Computed values

Q: What does optB86b-vdW on r2SCAN geometries give for Zr on Sc's site in Al3Sc (Pm-3m) (remark: not checked against measurements)?
A: The Zr impurity formation energy, referenced to bulk Zr and bulk Sc is -0.05 eV.

Task: estimate the DFT-r2SCAN result for W_i in hexagonal MoC (#187) (remark: not checked against measurements; it pushes an atom of Mo off its site).
Answer: E_sol(W) vs. bulk W 9.05 eV

Q: What does PBEsol on r2SCAN geometries give for Ag_Al in cubic RhAl (#221) (remark: not checked against measurements)?
A: The Ag impurity formation energy, referenced to bulk Ag and bulk Al is 2.25 eV.

Q: What does RPBE on r2SCAN geometries give for Cd_Zr in orthorhombic ZrSi2 (#63) (chemical potentials bounded by the elemental phases or spontaneous vacancy formation, competing compounds not considered) (remark: not checked against measurements)?
A: The heat of solution of bulk cadmium at the Zr-rich limit is 4.31 eV and the heat of solution of bulk cadmium at the Si-rich limit is 2.65 eV.

Q: What does DFT-r2SCAN give for Nb_i in cubic WN (#221) (remark: not checked against measurements)?
A: The E_sol(Nb) vs. bulk Nb is -0.63 eV.

Q: What does DFT-r2SCAN give for Sb_C in hexagonal WC (#187) (chemical potentials bounded by the elemental phases or spontaneous vacancy formation, competing compounds not considered) (remark: not checked against measurements)?
A: The heat of solution of bulk antimony at the W-rich limit is 8.50 eV and the heat of solution of bulk antimony at the C-rich limit is 8.96 eV.

Task: estimate the PBEsol on r2SCAN geometries result for Ti_Mo in orthorhombic Mo2C (#60) (chemical potentials bounded by the elemental phases or spontaneous vacancy formation, competing compounds not considered) (remark: not checked against measurements).
Answer: heat of solution of bulk titanium at the Mo-rich limit -1.35 eV and heat of solution of bulk titanium at the C-rich limit -1.65 eV

Task: estimate the DFT-r2SCAN result for an extra Ni atom in amorphous SiOₓ with x = 1.75 (charge state q = 0, lowest-energy site per supercell, averaged over supercells) (remark: not checked against measurements; the glass is a bond-switching model).
Answer: solution energy with bulk nickel as the reference state 2.11 eV and E_sol vs. isolated Ni atom -2.48 eV

Task: estimate the r2SCAN+rVV10 on r2SCAN geometries result for an extra Mn atom in fluorosilicate glass (SiOF) with 7% F (charge state q = +1, electron chemical potential at midgap, average over the cells' most stable sites) (remark: not checked against measurements; the glass is a bond-switching model).
Answer: solution energy with bulk manganese as the reference state 1.79 eV and E_sol vs. isolated Mn atom -1.67 eV

Q: What does PBEsol on rescaled r2SCAN geometries give for P bound to the Ta vacancy in cubic TaC (#225) (P adjacent to 3 C, relative to the defect-free crystal and gas-phase P2, pure Ta as reservoir for the removed Ta) (remark: not checked against measurements)?
A: The solution energy E_sol excluding zero-point energy is 3.27 eV and the energy of solution corrected for zero-point vibrations using r2SCAN frequencies is 3.30 eV.

Task: estimate the DFT-r2SCAN result for Au on P's site in MoP (P-6m2) (rich limits set by the pure elements or spontaneous vacancies, ignoring other compounds) (remark: not checked against measurements).
Answer: heat of solution of bulk gold at the Mo-rich limit 2.21 eV and heat of solution of bulk gold at the P-rich limit 3.63 eV

Q: What does DFT-r2SCAN give for Ge_i in orthorhombic TiSi2 (#63) (remark: not checked against measurements; it pushes an atom of Si off its site)?
A: The E_sol(Ge) vs. bulk Ge is 4.79 eV.

Q: What does HSE06 on r2SCAN geometries give for an excess W atom in non-crystalline Zr2Al2O7 (charge state q = 0, lowest-energy site per supercell, averaged over supercells) (remark: not checked against measurements; a learned potential made the glass; an electronic state is unsure)?
A: The E_sol vs. isolated W atom is -2.88 eV.

Q: What does optB86b-vdW on r2SCAN geometries give for Ir_Ta in tetragonal Ta4N5 (#87) (chemical potentials bounded by the elemental phases or spontaneous vacancy formation, competing compounds not considered) (remark: not checked against measurements)?
A: The heat of solution of bulk iridium at the Ta-rich limit is 5.69 eV and the heat of solution of bulk iridium at the N-rich limit is 3.13 eV.

Q: What does optB86b-vdW on r2SCAN geometries give for interstitial Co in Ni3Si (Pm-3m) (remark: not checked against measurements)?
A: The E_sol(Co) vs. bulk Co is 3.63 eV.

Task: estimate the r2SCAN+rVV10 on r2SCAN geometries result for an excess Mn atom in non-crystalline HfSiO4 (charge state q = +3, electron chemical potential at midgap, average over the cells' most stable sites) (remark: not checked against measurements; a learned potential made the glass).
Answer: solution energy with bulk manganese as the reference state 0.58 eV and E_sol vs. isolated Mn atom -2.88 eV